DFT results

Formula & Space group & Case & Theory & Remark & Result \\
\hline
ScAl2N3 & P3m1 & neutral N vacancy (site 6 of 6), 48-atom cell & HSE06 & doubtful & computed largest gap near EF 2.425 eV \\
(100)-oriented As1 Sr2 surface & I4/mmm & t_film = 4.8 Å & PBEsol & - & work function φ 2.24 eV \\